First-principles data

The recoil ejection of Co from the surface of bare Co(0001) (kick along the outward normal to the Co atom, which has 9 Co-Co bonds to the surface and is outermost, 0.63 nm² cell at 0 K, one trajectory after a recoil of 6.708 eV) was studied in r2SCAN molecular dynamics, where its kinetic energy of the Co along the normal (at 12.77 fs) equals 6.17 eV, its kinetic energy of the Co along the normal (at 23 fs) equals 5.47 eV, its kinetic energy of the Co along the normal (at 36.3 fs) equals 4.42 eV, its kinetic energy of the Co along the normal (at 48.68 fs) equals 3.49 eV, its kinetic energy of the Co along the normal (at 65.88 fs) equals 2.42 eV and its kinetic energy of the Co along the normal (at 86.93 fs) equals 1.54 eV.